Hf4AuGa3 [Pmm2] by r²SCAN → spectral width of the indefinite-permittivity range 0.00 eV, average imaginary part of the interband relative permittivity (800–2500 nm) 33
Zr-Pd-Pt compound ZrPd₄Pt [#65] by r²SCAN → ρλ along the worst axis 16.9 ×10⁻¹⁶ Ω m²
CoCu₂Mn₃O₂₄P₆ [#1] by r2SCAN+U → effective electron mass along a direction 3° from [010] 2.3 m_e, effective electron mass at 15° to the a* axis 8.6 m_e, me* (5° from c*) 15 m_e
Ba₂Ti₁₁O₂₄ (barium titanium oxide) [#1] by HSE06 → computed band gap in the presence of spin-orbit coupling 4.36 eV